{"formula": "Ba3Ru2O9", "sg": "No. 167", "case": "bands: r2scan, kelvin: 600", "xc": "r²SCAN+DMFT on the frontier bands at 600 K", "instantaneous local moment √⟨m_z²⟩ from DMFT for the frontier bands [μ_B]": 1.98}